Calculated properties

Q: What does PET-MAD-S 1.6 (machine-learned potential) give for Cu6ZnGa [P-6m2]?
A: The heat of formation is -0.10 eV/atom.

Task: estimate the HSE06 hybrid DFT result for Rb5CuSb2 [R-3m].
Answer: computed direct band gap 1.470 eV

Q: What does HSE06 hybrid DFT give for cubic Na6OTe2 [Fm-3m]?
A: The heat of formation is -1.04 eV/atom.

Q: What does r2SCAN meta-GGA give for rhombohedral Mg4SSe3 [R3m] (remark: without LO-TO splitting)?
A: The highest phonon wavenumber at q = 0 (without LO–TO splitting) is 372 cm^-1.

Q: What does MS2 give for trigonal TlPbGaBr6 [P3]?
A: The heat of formation is -0.88 eV/atom.

Q: What does DFT (PBEsol) give for monoclinic Sc2InYN4 [P2/m] (remark: doubtful: two programs disagree under PBEsol)?
A: The harmonic mean of the directional hole effective masses is 0.396 m_0.

Task: estimate the PET-OMat-S (machine-learned potential) result for Ti4PtLi [P4/mmm] (-0.8% biaxial strain in the (110) plane).
Answer: V/N 16.8 Å³/atom

Task: estimate the HLE17 result for tetragonal Ac2SeSBr2 [P-4m2].
Answer: electron effective mass 0.82 m_0

Task: estimate the mTASK result for Na2Ga2SSe3 [C2].
Answer: electron effective mass 0.68 m_0

Task: estimate the HSE06 hybrid DFT result for tetragonal ZrTa2Ru3 [P4/mmm].
Answer: computed VBM–CBM gap 0.00 eV

Q: What does r2SCAN+rVV10 give for tetragonal NbCoGa2 [P4/mmm]?
A: The V/N is 13.8 Å³/atom.

Q: What does r2SCAN meta-GGA give for monoclinic CsAgF5 [C2/m] (remark: without LO-TO splitting)?
A: The highest phonon wavenumber at q = 0 (without LO–TO splitting) is 604 cm^-1.